Computed values

According to RPBE on rescaled r²SCAN geometries, a free-standing 0.49 nm diameter [2-1-10] nanowire of intermetallic Pd₂Al₃ in P-3m1 (modeled as a periodic Al₃Pd₂ cell of 5 atoms) (remark: partly reconstructed from the ideal cut) has a g(EF), electronic density of states per atom at the Fermi level of 0.374 states/(eV atom).